DFT results

Ta(NtBu)(NEt2)3 adsorbed on hydroxylated wurtzite ZnO(0001), with 5.6 bridging OH per nm², coverage 0.69 per nm², intact
functional: r²SCAN+rVV10
remark: partly dissociated, with a bond stretched by over 18%; the slab has an unscreened polarization field; a bond of the surface opens
deformation energy of the surface: 1.64 eV
deformation energy of the adsorbate: 2.64 eV
interaction energy of the deformed adsorbate and surface: -6.57 eV
nonlocal dispersion term of the adsorption energy: -1.27 eV

pentakis(dimethylamino)tantalum (PDMAT) adsorbed on the bare Cu(100) surface, coverage 0.99 per nm², intact
functional: r²SCAN+rVV10
deformation energy of the surface: 0.01 eV
deformation energy of the adsorbate: 0.11 eV
interaction energy of the deformed adsorbate and surface: -1.36 eV
nonlocal dispersion term of the adsorption energy: -0.92 eV

phenol adsorbed on bare Si(100), with buckled dimers (p(2×2)), coverage 0.85 per nm², intact
functional: r²SCAN+rVV10
deformation energy of the surface: 1.63 eV
deformation energy of the adsorbate: 6.61 eV
interaction energy of the deformed adsorbate and surface: -10.06 eV

SiH(NMe2)3 adsorbed on fluorinated rutile TiO2(110), with 5.2 terminal F and 5.2 bridging F per nm², coverage 0.87 per nm², intact
functional: r²SCAN+rVV10
remark: the gap nearly closes, so it's sensitive to the cell and method; the surface is metastable, as it has a lower form; at best metastable, as a reacted form is lower in r2SCAN+rVV10
deformation energy of the surface: 0.29 eV
deformation energy of the adsorbate: 0.13 eV
interaction energy of the deformed adsorbate and surface: -1.63 eV
nonlocal dispersion term of the adsorption energy: -0.50 eV

SiH2(NEt2)2 adsorbed on fluorinated β-Ga2O3(010), with 2.9 terminal F and 8.7 bridging F per nm², coverage 0.49 per nm², intact
functional: r²SCAN+rVV10
remark: the surface is metastable, as it has a lower form
deformation energy of the surface: 2.14 eV
deformation energy of the adsorbate: 2.84 eV
interaction energy of the deformed adsorbate and surface: -7.35 eV
nonlocal dispersion term of the adsorption energy: -0.92 eV

Mo(C₆H₆)₂ adsorption complex on clean Co(0001), coverage 1.19 per nm², intact
functional: r²SCAN+rVV10
remark: partly dissociated, with a bond stretched by over 18%
deformation energy of the surface: 0.47 eV

W(CO)₆ on the rutile SnO₂(110) facet, hydroxylated with 4.7 terminal and 4.7 bridging OH per nm², coverage 0.78 per nm², intact
functional: r²SCAN+rVV10
deformation energy of the surface: 0.02 eV
deformation energy of the adsorbate: 0.01 eV
interaction energy of the deformed adsorbate and surface: -0.49 eV
nonlocal dispersion term of the adsorption energy: -0.35 eV

EtSH adsorbed on α-cristobalite SiO2(101) with 4.9 Si-H per nm², coverage 0.61 per nm², intact
functional: r²SCAN+rVV10
deformation energy of the surface: 0.00 eV
deformation energy of the adsorbate: 0.00 eV
interaction energy of the deformed adsorbate and surface: -0.32 eV
nonlocal dispersion term of the adsorption energy: -0.20 eV

BMe3 adsorbed on bare monoclinic ZrO2(-111), coverage 0.75 per nm², intact
functional: r²SCAN+rVV10
deformation energy of the surface: 0.25 eV
deformation energy of the adsorbate: 1.13 eV
interaction energy of the deformed adsorbate and surface: -2.77 eV
nonlocal dispersion term of the adsorption energy: -0.46 eV

AlMe2(OiPr) adsorbed on GaN(0001), with OH on three in four of the top Ga atoms and H2O on the rest, coverage 0.95 per nm², intact
functional: r²SCAN+rVV10
remark: the slab has an unscreened polarization field; the surface is metastable, as it has a lower form; at best metastable, as a reacted form is lower in r2SCAN+rVV10
deformation energy of the surface: 2.47 eV
deformation energy of the adsorbate: 1.16 eV
interaction energy of the deformed adsorbate and surface: -5.80 eV
nonlocal dispersion term of the adsorption energy: -0.49 eV

acetylacetone (enol) adsorbed on bare amorphous Al2O3, coverage 0.90 per nm², intact
functional: r²SCAN+rVV10
remark: one small patch, and a learned potential made the glass; at best metastable, as a reacted form is lower in r2SCAN+rVV10
deformation energy of the surface: 1.40 eV
deformation energy of the adsorbate: 4.32 eV
interaction energy of the deformed adsorbate and surface: -7.91 eV
nonlocal dispersion term of the adsorption energy: -0.35 eV

ZnEt2 adsorbed on a free monolayer of MoSe2, coverage 0.66 per nm², intact
functional: r²SCAN+rVV10
deformation energy of the surface: 0.00 eV
deformation energy of the adsorbate: 0.01 eV
interaction energy of the deformed adsorbate and surface: -0.52 eV
nonlocal dispersion term of the adsorption energy: -0.36 eV